At the DFT-r2SCAN level, Ag7Pt (Fm-3m, #225) (fixed Rh7Pt cell) shows a resistivity at 300 K of 1.3 μΩ cm. According to DFT-r2SCAN, B2PAs (P-4m2, #115) (at p = 4 GPa) (remark: without LO-TO splitting) has a highest zone-center phonon frequency of 787 cm⁻¹. According to MACE-MPA-0 (machine-learned potential), Zr3Ru3Ir3Al2In (Imm2, #44) has a bulk modulus of 208 GPa. According to DFT-r2SCAN, Ca3CoC4 (C2/m, #12) (remark: without LO-TO splitting) has a highest zone-center phonon frequency of 1645 cm⁻¹.